Simulation summary

When Al(C2H5)2F on Al-terminated Ni2Al3(10-11) is calculated with rev-vdW-DF2 (remark: this method missed its lab check on binding energies), the harmonic free energy of adsorption at 10 Pa (200 °C) is -0.53 eV, the harmonic free energy of adsorption at 10 Pa (300 °C) is -0.26 eV and the harmonic free energy of adsorption at 10 Pa (400 °C) is 0.02 eV. We ran optB88-vdW//rev-vdW-DF2 on adsorbed cyclo[CH(SiI3)CHCHCHCH] on the Si-terminated Mo5Si3(110) surface (remark: the same calculation in rev-vdW-DF2 missed its lab check on binding energies; some starts fell apart, so it may be short-lived) and found that its harmonic free energy of adsorption at 10 Pa (200 °C) is -0.27 eV, its harmonic free energy of adsorption at 10 Pa (300 °C) is 0.06 eV and its harmonic free energy of adsorption at 10 Pa (400 °C) is 0.39 eV. We ran r2SCAN+rVV10//rev-vdW-DF2 on cyclo[CH(SiI3)CHCHCHCH] adsorbate on Si-terminated ZrSi2(021), Miller indices for c < a < b (remark: the same calculation in rev-vdW-DF2 missed its lab check on binding energies) and found that its harmonic free energy of adsorption at 10 Pa (200 °C) is -0.31 eV, its harmonic free energy of adsorption at 10 Pa (300 °C) is 0.02 eV and its harmonic free energy of adsorption at 10 Pa (400 °C) is 0.34 eV. When Co/Si-terminated CoSi2(110) with adsorbed CH3CH2NHCH3 is calculated with rev-vdW-DF2 (remark: this method missed its lab check on binding energies), the harmonic free energy of adsorption at 10 Pa (200 °C) is 0.11 eV, the harmonic free energy of adsorption at 10 Pa (300 °C) is 0.37 eV and the harmonic free energy of adsorption at 10 Pa (400 °C) is 0.63 eV. We ran r2SCAN+rVV10//rev-vdW-DF2 on CH3CCH adsorbed on Al/Cu-terminated θ-CuAl2(101) (remark: the same calculation in rev-vdW-DF2 missed its lab check on binding energies) and found that its harmonic free energy of adsorption at 10 Pa (200 °C) is -0.83 eV, its harmonic free energy of adsorption at 10 Pa (300 °C) is -0.56 eV and its harmonic free energy of adsorption at 10 Pa (400 °C) is -0.30 eV. When Ni(acac)2 adsorbed on Ni/Si-terminated NiSi(010) (axes b < a < c) (acac: acetylacetonate) is calculated with rev-vdW-DF2 (remark: this method missed its lab check on binding energies), the harmonic free energy of adsorption at 10 Pa (200 °C) is -2.30 eV, the harmonic free energy of adsorption at 10 Pa (300 °C) is -1.99 eV and the harmonic free energy of adsorption at 10 Pa (400 °C) is -1.68 eV. We ran r2SCAN+rVV10//rev-vdW-DF2 on CH2CHCCH adsorbed on Al-terminated NiAl(100) (remark: the same calculation in rev-vdW-DF2 missed its lab check on binding energies) and found that its harmonic free energy of adsorption at 10 Pa (200 °C) is -2.62 eV, its harmonic free energy of adsorption at 10 Pa (300 °C) is -2.32 eV and its harmonic free energy of adsorption at 10 Pa (400 °C) is -2.01 eV. When CHCCHCCO adsorbed on Rh(100) is calculated with optB88-vdW//rev-vdW-DF2 (remark: the same calculation in rev-vdW-DF2 missed its lab check on binding energies), the harmonic free energy of adsorption at 10 Pa (200 °C) is -4.06 eV, the harmonic free energy of adsorption at 10 Pa (300 °C) is -3.73 eV and the harmonic free energy of adsorption at 10 Pa (400 °C) is -3.41 eV. When CH4 adsorbed on Al/Ru-terminated RuAl(110) is calculated with rev-vdW-DF2 (remark: this method missed its lab check on binding energies), the harmonic free energy of adsorption at 10 Pa (200 °C) is 0.65 eV, the harmonic free energy of adsorption at 10 Pa (300 °C) is 0.82 eV and the harmonic free energy of adsorption at 10 Pa (400 °C) is 0.98 eV. When the CH(CH2CH3)CH2CH2CH2CH2 ring adsorbed on Ir(100) is calculated with rev-vdW-DF2 (remark: this method missed its lab check on binding energies), the harmonic free energy of adsorption at 10 Pa (200 °C) is 0.26 eV, the harmonic free energy of adsorption at 10 Pa (300 °C) is 0.53 eV and the harmonic free energy of adsorption at 10 Pa (400 °C) is 0.79 eV. When SiBr3CH3* on Si-terminated HfSi(210) (cell axes b < c < a) is calculated with rev-vdW-DF2 (remark: this method missed its lab check on binding energies), the harmonic free energy of adsorption at 10 Pa (200 °C) is 0.40 eV, the harmonic free energy of adsorption at 10 Pa (300 °C) is 0.66 eV and the harmonic free energy of adsorption at 10 Pa (400 °C) is 0.91 eV. We ran rev-vdW-DF2 on AlBrCl2 at Al-terminated ZrAl3(110) (D0₂₃ phase) (remark: this method missed its lab check on binding energies) and found that its harmonic free energy of adsorption at 10 Pa (200 °C) is -0.94 eV, its harmonic free energy of adsorption at 10 Pa (300 °C) is -0.68 eV and its harmonic free energy of adsorption at 10 Pa (400 °C) is -0.42 eV. We ran rev-vdW-DF2 on AlCl2I adsorbed on the Al/Cu-terminated (001) surface of η2-CuAl, indexed with b < c < a (remark: this method missed its lab check on binding energies) and found that its harmonic free energy of adsorption at 10 Pa (200 °C) is -0.94 eV, its harmonic free energy of adsorption at 10 Pa (300 °C) is -0.66 eV and its harmonic free energy of adsorption at 10 Pa (400 °C) is -0.40 eV. When SiCl3OC(CH3)(CHC(CH3)(O)) adsorbed on Sc/Si-terminated ScSi(010) (axes c < a < b) is calculated with RPBE//rev-vdW-DF2 (remark: the same calculation in rev-vdW-DF2 missed its lab check on binding energies; a lower, chelated state may have been missed), the harmonic free energy of adsorption at 10 Pa (200 °C) is -0.11 eV, the harmonic free energy of adsorption at 10 Pa (300 °C) is 0.19 eV and the harmonic free energy of adsorption at 10 Pa (400 °C) is 0.49 eV. We ran optB88-vdW//rev-vdW-DF2 on Si/Ti-terminated Ti5Si3(0001) with adsorbed CH3OH (remark: the same calculation in rev-vdW-DF2 missed its lab check on binding energies; the program warned about an electronic state) and found that its harmonic free energy of adsorption at 10 Pa (200 °C) is 0.10 eV, its harmonic free energy of adsorption at 10 Pa (300 °C) is 0.33 eV and its harmonic free energy of adsorption at 10 Pa (400 °C) is 0.56 eV. We ran optB88-vdW//rev-vdW-DF2 on Al(2,4-pentanedionato)(CH3)2 adsorbed on the (111) face of Cu (acac: acetylacetonate) (remark: the same calculation in rev-vdW-DF2 missed its lab check on binding energies) and found that its harmonic free energy of adsorption at 10 Pa (200 °C) is 0.39 eV, its harmonic free energy of adsorption at 10 Pa (300 °C) is 0.65 eV and its harmonic free energy of adsorption at 10 Pa (400 °C) is 0.91 eV.